Simulation summary

a mean-field microkinetic model on optB88-vdW//rev-vdW-DF2 (worse than guessing on published processes) gives thermal ALD of Mo on Mo(111) from Mo(C6H6)2, then N2H4 (doses: 10 Pa for 2 s then 100 Pa for 10 s, with 5 s purges) (remark: this model missed its lab check; the model has no sink for the precursor's carbon, so any that stays limits growth; saturation is unsure, as dense layers rebuild the surface; no growth of Mo, with solid C favoured; that may be false, as this functional puts deposition too far uphill) a net GPC (Mo, 200 °C) of 0.00 atoms/nm² and a net GPC (Mo, 300 °C) of 0.00 atoms/nm².
a mean-field microkinetic model on rev-vdW-DF2 (worse than guessing on published processes) predicts that thermal ALD of MoSi2 on Si-terminated hexagonal MoSi2(10-11) from Mo(N(CH3)2)4, then SiH2I2 (doses: 10 Pa for 2 s then 100 Pa for 10 s, with 5 s purges) (remark: this model missed its lab check; growth from the precursor alone may be false; the model has no sink for the precursor's carbon, so any that stays limits growth; saturation is unsure, as dense layers rebuild the surface; unlimited, CVD-like growth from an endless supply of gas, off the film's composition, with solid MoC favoured) has a net GPC (Mo, 100 °C) of 8.0 atoms/nm² and a net GPC (Si, 100 °C) of 0.00 atoms/nm².
a mean-field microkinetic model on RPBE//rev-vdW-DF2 (worse than guessing on published processes) predicts that thermal-mode ALD of Mo5Si3, step 1 MoBr4, step 2 SiHCl3, step 3 H2, on the Si-terminated Mo5Si3(110) growth surface (doses: 10 Pa for 2 s then 100 Pa for 10 s then 100 Pa for 10 s, with 5 s purges) (remark: this model missed its lab check; growth from the precursor alone may be false; some by-products' volatility is assumed; self-limited growth, off the film's composition) has a net GPC (Mo, 300 °C) of 0.32 atoms/nm², a net GPC (Si, 300 °C) of 0.00 atoms/nm², a net GPC (Mo, 400 °C) of 0.31 atoms/nm² and a net GPC (Si, 400 °C) of 0.065 atoms/nm².